Calculated properties

Compound; Symmetry; System; Method; Remark; Result
Zr(N(CH3)2) adsorbed on Al-terminated D023-ZrAl3(110); -; -; optB88-vdW//rev-vdW-DF2; the same calculation in rev-vdW-DF2 missed its lab check; formation energy (against Zr(s), CH4(g), NH3(g) and H2(g)) 0.78 eV
Al2O3/cation-terminated In0.5Ga0.5As(001); -; "As atom (bonded to 1 Ga at 2.52 Å and 2 In at 2.59 to 2.63 Å; 2.7 Å from the defect's centre; 1.9 Å into the In0.5Ga0.5As from the interface) at a Ga dangling bond (backed by two As and one O) with Si in place of the Ga (charge 0; 0.2 Å into the In0.5Ga0.5As from the interface) in a stack"; PBEsol ΔSCF on HSE06 geometries; "atoms' shifts narrowly missed their lab check; one small model of the interface; the alloy is an ordered stand-in"; "core-level As 3d binding-energy shift (relative to the same atom without the defect) -0.08 eV; initial-state part of the As 3d shift (relative to the same atom without the defect) 0.00 eV; final-state (screening) part of the As 3d shift (relative to the same atom without the defect) -0.08 eV"
bilayer of ZrSSe (S-Zr-Se from the bottom) on ZrSSe (Se-Zr-S from the bottom) sliding from AcB CbA to AcB AcB stacking; -; stacking sequence read from the bottom up, capital letters denote anions; optB86b-vdW; not checked against measurements; lattice constant (fixed at the lone layer's) 3.708 Å
bixbyite diindium trioxide; No. 206; C atom occupying an O lattice site, N↑ − N↓ equivalent to 1 μB at q = +5 and 0 μB at q = +4, higher-lying local minimum at q = +4; HSE06; "it has rearranged away from the named sites; one charge is never the lowest (negative U); the same atoms are lower as another defect; an unsure charge correction; the host also self-traps holes; from an extrapolated curve; such barriers missed their lab check, and real ones can be far lower"; Marcus capture barrier (hole capture at charge +4) 0.22 eV
reaction Cu(hfac)2(g) + [AlI3]2(g) + 21/2 H2(g) → CuAl(s) + Al(hfac)I2(g) + CH3CCH(g) + C2H4(g) + 2 H2O(g) + 6 HF(g) + 4 HI(g); -; hfac: hexafluoroacetylacetonate; rev-vdW-DF2; this method missed its lab check, putting depositions too far uphill; "electronic reaction energy -1.26 eV; reaction free energy with each gas at 1 bar (200 °C) -3.21 eV; reaction free energy with each gas at 1 bar (300 °C) -3.81 eV; reaction free energy with each gas at 1 bar (400 °C) -4.39 eV"
uncovered (110) face of tantalum; -; "surface Ta atom (bonded to H and 10 Ta, and to Si of the adsorbate; level with the adsorbate-free surface's top heavy atom) beside reacted SiH2Cl2 (split into SiH (on Ta), H (on Ta) and 2 × Cl (on Ta)), surface concentration Γ = 0.81 nm⁻²"; RPBE ΔSCF on r²SCAN+rVV10 geometries; "its lab check passed, but had no case like this; other products may be lower"; "core-level Ta 4f7/2 binding energy (from the Fermi level, calibrated to one measured line) 21.80 eV; core-level Ta 4f7/2 binding-energy shift (relative to the substrate's own line) 0.23 eV"
α-aluminum(III) oxide; -; Si atom occupying an Al lattice site adjacent to a Ge atom occupying an Al lattice site, lowest-energy structure taken separately for each charge; DD-r²SCAN; "the pair may not be bound; its two charges lie on unlike sites or axes; not checked against measurements"; "transition level above valence band (+2/0) 6.56 eV; pressure coefficient of the transition level's height above the valence band (+2/0) 27 meV/GPa; pressure coefficient of the transition level's depth below the conduction band (+2/0) 23 meV/GPa"
bare, unpassivated (-111) surface of the monoclinic polymorph of ZrO2; -; "N atom (bonded to 2 C and Sn, and to Zr of the surface; one of 2 alike) of intact adsorbed Sn(NMe2)4, surface concentration Γ = 0.75 nm⁻²"; PBEsol ΔSCF on r²SCAN+rVV10 geometries; not checked against measurements; core-level N 1s binding-energy shift (relative to N bonded to 2 C and Sn in gaseous Sn(NMe2)4) -0.39 eV
hexagonal gallium mononitride; -; Mg atom occupying a Ga lattice site, charge -1, C3v symmetry, local vibrational mode: the highest of 2, 2-fold degenerate, in a phonon gap; RPBE at r²SCAN's lattice; its lab check passed, but had no case like this; harmonic wavenumber 367 cm-1
an O vacancy with added NH near the interface of amorphous Al2O3 on amorphous InGa3Zn2O8; -; 0.7 Å into the amorphous Al2O3 from interface 1; HISS; "one site in one model; a metastable level in HSE06; includes a wider rearrangement of the stack; the same calculation in HSE06 missed its lab check"; transition level above valence band of amorphous InGa3Zn2O8 (+2/+1) 2.94 eV
HfO2 (amorphous, 6.7 surface OH per nm²); -; "N atom (in a molecule with no bond to the surface; bonded to H and 2 C) of intact adsorbed pyrrole, surface concentration Γ = 0.84 nm⁻²"; HSE06 ΔSCF on r²SCAN+rVV10 geometries; "its lab check passed, but had no case like this; one small patch, and a learned potential made the glass"; core-level N 1s binding energy (from the vacuum level of the adsorbate-free surface, calibrated to one measured line) 405.28 eV
diamond cubic elemental silicon; No. 227; In substitutional adjacent to an Au substitutional, charge +1, spin 1/2, about Cs symmetry, nucleus: Si with 4 Si at 2.35 to 2.36 Å, 3.76 Å from the atom with the most spin; HSE06; -; "net spin on the atom (in its Voronoi cell) 0.022 electrons; net s spin on the atom (in its PAW sphere) 0.001 electrons; net p spin on the atom (in its PAW sphere) 0.010 electrons; net d spin on the atom (in its PAW sphere) 0.001 electrons"
Mo5Si3; I4/mcm; interstitial N next to a vacancy of Mo, vacancy on the 16k Mo site, in a hole beside the vacant site; RPBE; not checked against measurements; "formation energy relative to that of N's most stable site (extreme Mo-rich limit, where a native defect costs no energy) 1.66 eV; formation energy relative to that of N's most stable site (extreme Si-rich limit, where a native defect costs no energy) 0.69 eV; formation energy relative to that of N's most stable site (chemical potentials midway between their two extremes) 0.83 eV"
a bilayer of MoSSe (Se-Mo-S from the bottom) on MoSSe (S-Mo-Se from the bottom) in AbA BcB stacking; -; under a vertical pressure of 8 GPa, sites lettered from the bottom, anions in capitals; optB86b-vdW; "not checked against measurements; sensitive to the choice of valence shells"; interlayer spacing between the facing atomic planes 2.697 Å
gaseous GeOCl2; -; name: dichlorooxogermanium; G0W0@ωB97X-D3(BJ)//ωB97X-D3(BJ); not checked against measurements; "binding energy of occupied level 10 (counted from the highest, with levels of like energy grouped) 26.2 eV; binding energy of occupied level 11 (counted from the highest, with levels of like energy grouped) 26.9 eV; binding energy of occupied level 12 (counted from the highest, with levels of like energy grouped) 28.7 eV"
anatase TiO2 co-doped with 1 Be and 2 Sb on Ti sites per 16 formula units; -; space group P1, fully optimized lattice, most stable atomic arrangement found, axes referred to ideal anatase with a ≤ b; LDA; "the same calculation in r2SCAN+rVV10 missed its lab check; the cell is polar, so this may be a frozen ferroelectric's response"; "soft-mode frequency along a 255 cm-1; soft-mode frequency along b 263 cm-1; soft-mode frequency along c 331 cm-1; soft-mode share of the ionic permittivity along a 0.25; soft-mode share of the ionic permittivity along b 0.29; soft-mode share of the ionic permittivity along c 0.18"
otherwise bare Y2O3(111) slab in the bixbyite structure carrying 4.6 adsorbed HBr per nm²; -; A = 1.94 nm² per surface cell; HSE06//r²SCAN+rVV10; a rebuilt layer, which a real surface needn't reach; "highest occupied level of the slab's upper half (relative to vacuum) -7.58 eV; lowest unoccupied level of the slab's upper half (relative to vacuum) -2.24 eV"
alpha-beryllium monoxide; -; Ce atom occupying a Be lattice site; r²SCAN with HSE06 band edges; "less sure for a partly filled d or f shell; the host's gap may be too narrow; not checked against measurements"; "transition level above valence band (+1/0) 7.33 eV; transition level below conduction band (+1/0) 2.23 eV; transition level above valence band (0/-1) 8.49 eV; transition level below conduction band (0/-1) 1.07 eV"
third transition state in the aqueous cleavage of the B-O bond of B(OH)2-OPO(OH)2 (a cluster model of borophosphosilicate glass) by H3PO4; -; "3 further explicit waters, etchant at 1 mol/L, associative path; at this point: B-O breaks and H transfer"; ωB97M-V/SMD//B3LYP-D4; -; "B-O Wiberg bond order (bond to the leaving group) 0.29; intrinsic atomic orbital charge on the central B 0.92 e; intrinsic atomic orbital charge on the leaving O -0.95 e"
dissociation of adsorbed MoO2Cl2 into MoO2Cl* and Cl* on Si-terminated MoSi2(112) (tetragonal phase) bearing 6.5 CH3 per nm²; -; lateral cell area: 1.24 nm²; rev-vdW-DF2; "this method missed its lab check on clean surfaces' barriers; the surface itself rearranges; the layer rearranges into a higher form than its reference, and a lower one may exist; it may split as it lands; the layer has a lower arrangement that the search missed; may include a further rebuilding of the surface"; activation barrier from the adsorbed reactant 0.22 eV
MgO; Fm-3m; Zn on Mg's site, net spin 1 μB at charge +1 and 0 μB at charge 0; HISS; "from an extrapolated curve; such barriers missed their lab check, and real ones can be far lower"; Marcus capture barrier (hole capture at charge 0) 0.11 eV
ordered Hf0.5Zr0.5O2; No. 7; N atom occupying an O lattice site adjacent to an Al atom occupying a Zr lattice site, polar orthorhombic phase, Hf and Zr in alternate (001) planes, charge -1, spin 1/2, on the O site with 1 Hf and 2 Zr at a mean 2.11 Å, about C1 symmetry, nucleus: Al with 5 O at 1.92 to 2.06 Å and 1 N at 1.97 Å, part of the defect, 1.97 Å from the atom with the most spin; HSE06; the isotropic part lacks core polarization; "principal ²⁷Al hyperfine value (smallest in size) -34.8 MHz; principal ²⁷Al hyperfine value (middle in size) -37.3 MHz; principal ²⁷Al hyperfine value (largest in size) -37.6 MHz"
Al0.25Ga0.75N with Si3N4 films on its polar faces; -; "Al atom (bonded to 3 N at 1.87 to 1.88 Å and 1 Se at 2.38 Å; bonded to the added Se; 1.0 Å into the Al0.25Ga0.75N from the interface at the metal face (0001) of Al0.25Ga0.75N) at an N dangling bond (backed by two Si and one Al) with Se in place of the N (charge 0; 1.4 Å into the amorphous Si3N4 from the interface at the metal face (0001) of Al0.25Ga0.75N) in a stack"; HSE06 ΔSCF; "atoms' shifts narrowly missed their lab check; one small model of the interface; the frozen core made Al's shifts 12% off in test molecules"; core-level Al 2p binding-energy shift (relative to the same atom without the defect) -0.40 eV
initially clean Cu(111) with 6.1 S atoms added per nm²; -; recoil ejection of S from the surface, 4.769 eV S recoil perpendicular to and away from the surface, outermost site, 3 S–Cu surface bonds, cell area 0.66 nm², 0 K, one run; r²SCAN molecular dynamics; -; "force pulling the S back (at 10.08 fs) 3.48 eV/Å; force pulling the S back (at 23.26 fs) 2.64 eV/Å; force pulling the S back (at 42.09 fs) 1.24 eV/Å; force pulling the S back (at 67.07 fs) 0.59 eV/Å; force pulling the S back (at 101.04 fs) 0.26 eV/Å"